vdW-DF-C09 predicts that WSTe (space group P1) (remark: doubtful: it includes the strain energy of another functional's geometry) has a relative energy taking the R3m atomic ordering with 40% unlike-species pairs as zero of -36.21 meV per atom.